Simulation summary

[G0W0@ωB97X-D3(BJ)//ωB97X-D3(BJ)] gaseous Se(OiPr)2, name: diisopropoxoselenium: binding energy of occupied level 7, counted from the highest, with levels of like energy grouped = 13.1 eV, binding energy of occupied level 8, counted from the highest, with levels of like energy grouped = 13.5 eV, binding energy of occupied level 9, counted from the highest, with levels of like energy grouped = 13.6 eV, binding energy of occupied level 10, counted from the highest, with levels of like energy grouped = 13.9 eV, binding energy of occupied level 11, counted from the highest, with levels of like energy grouped = 15.0 eV, binding energy of occupied level 12, counted from the highest, with levels of like energy grouped = 15.2 eV
[G0W0@ωB97X-D3(BJ)//ωB97X-D3(BJ)] gaseous W(OMe), name: methoxotungsten (remark: not checked against measurements; a ground state's spin is unsure): binding energy of occupied level 7, counted from the highest, with levels of like energy grouped = 15.8 eV, binding energy of occupied level 8, counted from the highest, with levels of like energy grouped = 16.1 eV, binding energy of occupied level 9, counted from the highest, with levels of like energy grouped = 16.5 eV, binding energy of occupied level 10, counted from the highest, with levels of like energy grouped = 22.7 eV, binding energy of occupied level 11, counted from the highest, with levels of like energy grouped = 30.9 eV
[G0W0@ωB97X-D3(BJ)//ωB97X-D3(BJ)] gaseous P(NEt2)2(OH), name: bis(diethylamino)(hydroxy)phosphine: binding energy of occupied level 7, counted from the highest, with levels of like energy grouped = 12.3 eV, binding energy of occupied level 8, counted from the highest, with levels of like energy grouped = 12.8 eV, binding energy of occupied level 9, counted from the highest, with levels of like energy grouped = 13.1 eV, binding energy of occupied level 10, counted from the highest, with levels of like energy grouped = 13.6 eV, binding energy of occupied level 11, counted from the highest, with levels of like energy grouped = 13.8 eV, binding energy of occupied level 12, counted from the highest, with levels of like energy grouped = 13.9 eV
[G0W0@ωB97X-D3(BJ)//ωB97X-D3(BJ)] gaseous Te(tBu), name: (tert-butyl)tellurium (remark: not checked against measurements): binding energy of occupied level 7, counted from the highest, with levels of like energy grouped = 13.4 eV, binding energy of occupied level 8, counted from the highest, with levels of like energy grouped = 14.0 eV, binding energy of occupied level 9, counted from the highest, with levels of like energy grouped = 15.3 eV, binding energy of occupied level 10, counted from the highest, with levels of like energy grouped = 15.4 eV, binding energy of occupied level 11, counted from the highest, with levels of like energy grouped = 17.6 eV, binding energy of occupied level 12, counted from the highest, with levels of like energy grouped = 19.2 eV
[G0W0@ωB97X-D3(BJ)//ωB97X-D3(BJ)] gaseous VCl2, name: vanadium dichloride (remark: not checked against measurements): binding energy of occupied level 7, counted from the highest, with levels of like energy grouped = 14.0 eV, binding energy of occupied level 8, counted from the highest, with levels of like energy grouped = 24.4 eV
[G0W0@ωB97X-D3(BJ)//ωB97X-D3(BJ)] gaseous HfMeF3, name: trifluoro(methyl)hafnium (remark: not checked against measurements): binding energy of occupied level 7, counted from the highest, with levels of like energy grouped = 35.9 eV
[G0W0@ωB97X-D3(BJ)//ωB97X-D3(BJ)] gaseous BCl(NMe2)2, name: chlorobis(dimethylamino)borane: binding energy of occupied level 7, counted from the highest, with levels of like energy grouped = 13.5 eV, binding energy of occupied level 8, counted from the highest, with levels of like energy grouped = 14.1 eV, binding energy of occupied level 9, counted from the highest, with levels of like energy grouped = 14.3 eV, binding energy of occupied level 10, counted from the highest, with levels of like energy grouped = 15.0 eV, binding energy of occupied level 11, counted from the highest, with levels of like energy grouped = 15.6 eV, binding energy of occupied level 12, counted from the highest, with levels of like energy grouped = 15.9 eV
[G0W0@ωB97X-D3(BJ)//ωB97X-D3(BJ)] gaseous Si(NHMe), name: (methylamido)silicon (remark: not checked against measurements): binding energy of occupied level 7, counted from the highest, with levels of like energy grouped = 15.7 eV, binding energy of occupied level 8, counted from the highest, with levels of like energy grouped = 17.5 eV, binding energy of occupied level 9, counted from the highest, with levels of like energy grouped = 22.3 eV, binding energy of occupied level 10, counted from the highest, with levels of like energy grouped = 27.7 eV
[G0W0@ωB97X-D3(BJ)//ωB97X-D3(BJ)] gaseous Ge(OEt)4, name: tetraethoxygermane: binding energy of occupied level 7, counted from the highest, with levels of like energy grouped = 13.5 eV, binding energy of occupied level 8, counted from the highest, with levels of like energy grouped = 13.8 eV, binding energy of occupied level 9, counted from the highest, with levels of like energy grouped = 14.4 eV, binding energy of occupied level 10, counted from the highest, with levels of like energy grouped = 14.9 eV, binding energy of occupied level 11, counted from the highest, with levels of like energy grouped = 15.1 eV, binding energy of occupied level 12, counted from the highest, with levels of like energy grouped = 15.5 eV
[G0W0@ωB97X-D3(BJ)//ωB97X-D3(BJ)] gaseous Si(iBu)Cl3, name: trichloro(isobutyl)silane: binding energy of occupied level 7, counted from the highest, with levels of like energy grouped = 13.1 eV, binding energy of occupied level 8, counted from the highest, with levels of like energy grouped = 13.5 eV, binding energy of occupied level 9, counted from the highest, with levels of like energy grouped = 14.0 eV, binding energy of occupied level 10, counted from the highest, with levels of like energy grouped = 14.4 eV, binding energy of occupied level 11, counted from the highest, with levels of like energy grouped = 14.7 eV, binding energy of occupied level 12, counted from the highest, with levels of like energy grouped = 15.2 eV
[G0W0@ωB97X-D3(BJ)//ωB97X-D3(BJ)] gaseous GeMe3(SMe), name: (methanethiolato)trimethylgermane: binding energy of occupied level 7, counted from the highest, with levels of like energy grouped = 14.9 eV, binding energy of occupied level 8, counted from the highest, with levels of like energy grouped = 16.1 eV, binding energy of occupied level 9, counted from the highest, with levels of like energy grouped = 20.0 eV
[G0W0@ωB97X-D3(BJ)//ωB97X-D3(BJ)] gaseous LaCl2(NMe2), name: dichloro(dimethylamido)lanthanum (remark: not checked against measurements): binding energy of occupied level 7, counted from the highest, with levels of like energy grouped = 11.8 eV, binding energy of occupied level 8, counted from the highest, with levels of like energy grouped = 13.4 eV, binding energy of occupied level 9, counted from the highest, with levels of like energy grouped = 14.2 eV, binding energy of occupied level 10, counted from the highest, with levels of like energy grouped = 15.3 eV, binding energy of occupied level 11, counted from the highest, with levels of like energy grouped = 15.8 eV, binding energy of occupied level 12, counted from the highest, with levels of like energy grouped = 19.9 eV
[G0W0@ωB97X-D3(BJ)//ωB97X-D3(BJ)] gaseous SbO(OH)2, name: dihydroxooxoantimony (remark: not checked against measurements): binding energy of occupied level 7, counted from the highest, with levels of like energy grouped = 14.7 eV, binding energy of occupied level 8, counted from the highest, with levels of like energy grouped = 15.6 eV, binding energy of occupied level 9, counted from the highest, with levels of like energy grouped = 17.2 eV, binding energy of occupied level 10, counted from the highest, with levels of like energy grouped = 19.2 eV, binding energy of occupied level 11, counted from the highest, with levels of like energy grouped = 28.2 eV, binding energy of occupied level 12, counted from the highest, with levels of like energy grouped = 30.5 eV
[G0W0@ωB97X-D3(BJ)//ωB97X-D3(BJ)] gaseous MnO3Cl, name: chlorotrioxomanganese (remark: not checked against measurements): binding energy of occupied level 7, counted from the highest, with levels of like energy grouped = 16.9 eV, binding energy of occupied level 8, counted from the highest, with levels of like energy grouped = 25.7 eV, binding energy of occupied level 9, counted from the highest, with levels of like energy grouped = 30.1 eV, binding energy of occupied level 10, counted from the highest, with levels of like energy grouped = 30.7 eV
[G0W0@ωB97X-D3(BJ)//ωB97X-D3(BJ)] gaseous MoMeCl5, name: pentachloro(methyl)molybdenum (remark: not checked against measurements): binding energy of occupied level 7, counted from the highest, with levels of like energy grouped = 12.9 eV, binding energy of occupied level 8, counted from the highest, with levels of like energy grouped = 13.4 eV, binding energy of occupied level 9, counted from the highest, with levels of like energy grouped = 13.8 eV, binding energy of occupied level 10, counted from the highest, with levels of like energy grouped = 14.1 eV, binding energy of occupied level 11, counted from the highest, with levels of like energy grouped = 14.2 eV, binding energy of occupied level 12, counted from the highest, with levels of like energy grouped = 15.0 eV
[G0W0@ωB97X-D3(BJ)//ωB97X-D3(BJ)] gaseous MoHF, name: fluorohydridomolybdenum (remark: not checked against measurements): binding energy of occupied level 7, counted from the highest, with levels of like energy grouped = 14.6 eV, binding energy of occupied level 8, counted from the highest, with levels of like energy grouped = 15.0 eV, binding energy of occupied level 9, counted from the highest, with levels of like energy grouped = 34.7 eV
[G0W0@ωB97X-D3(BJ)//ωB97X-D3(BJ)] gaseous Ge(OH), name: hydroxogermanium (remark: not checked against measurements): binding energy of occupied level 7, counted from the highest, with levels of like energy grouped = 17.8 eV, binding energy of occupied level 8, counted from the highest, with levels of like energy grouped = 18.1 eV, binding energy of occupied level 9, counted from the highest, with levels of like energy grouped = 30.8 eV
[G0W0@ωB97X-D3(BJ)//ωB97X-D3(BJ)] gaseous FeOCl, name: chlorooxoiron (remark: not checked against measurements; a ground state's spin is unsure): binding energy of occupied level 7, counted from the highest, with levels of like energy grouped = 12.8 eV, binding energy of occupied level 8, counted from the highest, with levels of like energy grouped = 13.8 eV, binding energy of occupied level 9, counted from the highest, with levels of like energy grouped = 16.0 eV, binding energy of occupied level 10, counted from the highest, with levels of like energy grouped = 16.0 eV, binding energy of occupied level 11, counted from the highest, with levels of like energy grouped = 16.3 eV, binding energy of occupied level 12, counted from the highest, with levels of like energy grouped = 24.6 eV
[G0W0@ωB97X-D3(BJ)//ωB97X-D3(BJ)] gaseous AsBr3, name: arsenic tribromide (remark: not checked against measurements): binding energy of occupied level 7, counted from the highest, with levels of like energy grouped = 24.4 eV, binding energy of occupied level 8, counted from the highest, with levels of like energy grouped = 25.7 eV
[G0W0@ωB97X-D3(BJ)//ωB97X-D3(BJ)] gaseous LaCp2H, name: bis(cyclopentadienyl)hydridolanthanum (remark: not checked against measurements): binding energy of occupied level 7, counted from the highest, with levels of like energy grouped = 13.5 eV, binding energy of occupied level 8, counted from the highest, with levels of like energy grouped = 17.3 eV, binding energy of occupied level 9, counted from the highest, with levels of like energy grouped = 17.8 eV, binding energy of occupied level 10, counted from the highest, with levels of like energy grouped = 22.2 eV, binding energy of occupied level 11, counted from the highest, with levels of like energy grouped = 24.1 eV, binding energy of occupied level 12, counted from the highest, with levels of like energy grouped = 24.9 eV
[G0W0@ωB97X-D3(BJ)//ωB97X-D3(BJ)] gaseous Fe(CO)3(N2), name: tricarbonyl(dinitrogen)iron (remark: not checked against measurements): binding energy of occupied level 7, counted from the highest, with levels of like energy grouped = 14.5 eV, binding energy of occupied level 8, counted from the highest, with levels of like energy grouped = 14.6 eV, binding energy of occupied level 9, counted from the highest, with levels of like energy grouped = 15.6 eV, binding energy of occupied level 10, counted from the highest, with levels of like energy grouped = 15.9 eV, binding energy of occupied level 11, counted from the highest, with levels of like energy grouped = 16.8 eV, binding energy of occupied level 12, counted from the highest, with levels of like energy grouped = 17.4 eV
[G0W0@ωB97X-D3(BJ)//ωB97X-D3(BJ)] gaseous PdOCl, name: chlorooxopalladium (remark: not checked against measurements): binding energy of occupied level 7, counted from the highest, with levels of like energy grouped = 13.0 eV, binding energy of occupied level 8, counted from the highest, with levels of like energy grouped = 13.4 eV, binding energy of occupied level 9, counted from the highest, with levels of like energy grouped = 13.7 eV, binding energy of occupied level 10, counted from the highest, with levels of like energy grouped = 15.0 eV, binding energy of occupied level 11, counted from the highest, with levels of like energy grouped = 16.1 eV, binding energy of occupied level 12, counted from the highest, with levels of like energy grouped = 16.8 eV
[G0W0@ωB97X-D3(BJ)//ωB97X-D3(BJ)] gaseous SbHMe, name: hydrido(methyl)antimony (remark: not checked against measurements): binding energy of occupied level 7, counted from the highest, with levels of like energy grouped = 17.6 eV, binding energy of occupied level 8, counted from the highest, with levels of like energy grouped = 22.6 eV
[G0W0@ωB97X-D3(BJ)//ωB97X-D3(BJ)] gaseous SiH2Et2, name: diethylsilane: binding energy of occupied level 7, counted from the highest, with levels of like energy grouped = 15.3 eV, binding energy of occupied level 8, counted from the highest, with levels of like energy grouped = 15.7 eV, binding energy of occupied level 9, counted from the highest, with levels of like energy grouped = 16.9 eV